r2SCAN run on Ti substituting for Al at the Σ5 (310)[001] symmetric tilt grain boundary in L12 Al3Sc, substituting on the most compressed Al site, one solute atom per 1.06 nm² (remark: not checked against measurements) finished: segregation energy from a substitutional site in bulk Al3Sc (negative if bound) = 0.31 eV
r2SCAN run on Al substituting for Sc at the coincidence interface of Al3Sc(111) with O-terminated α-quartz SiO2(0001), one antisite atom per 0.87 nm², matched at 3:4 surface cells, rotated by 30°, SiO2 strained by 1.7% and 1.7% (remark: not checked against measurements; an idealized interface, with no sites tried inside the SiO2; the partner has distorted; a lower structure may exist; the antisite atom relaxes over 1 Å off that site) finished: segregation energy from a substitutional site in bulk Al3Sc (negative if bound) (most stable site) = -1.11 eV
r2SCAN run on P replacing Al at the coincidence heterointerface of Al3Sc(111) and the Ta-terminated (0001) face of WC-prototype TaN, areal solute density 1/0.87 nm⁻², commensurate 1:4 surface cells, θ = 0°, ε(TaN) = -1.6%, -1.6% (remark: not checked against measurements; an idealized interface, with no sites tried inside the TaN) finished: segregation energy from a substitutional site in bulk Al3Sc (negative if bound) (most stable site) = -0.44 eV